Calculated properties

At the HSE06 level, Cl migration by the interstitial mechanism in beta-Ga2O3 (C2/m) (path: the lowest for long-range travel along one line, charge +1) (remark: not checked against measurements) shows a migration barrier of 0.32 eV.